Simulation summary

Compound  Space group  Case  Functional  Remark  Mean atomic volume [Å³ per atom]
Ge7Si  Cm  -  MACE-MPA-0 (machine-learned potential)  -  23
MoNb2N3  P-3m1  -  SevenNet-l3i5 (machine-learned potential)  doubtful: it relaxed to a cell whose proportions differ from the given one's by over 8%  11
BaPCl  #9  (001) plane strained biaxially by -1%  PET-OMAD-S (machine-learned potential)  -  29
La2FeAlO6  P4/mmm  -  PBE  -  11